{"compound": "tetragonal beta-bismuth(III) oxide", "system": "face: (2 0 1)", "method": "r²SCAN", "surface energy of the lowest termination of (201) [J/m²]": 0.53}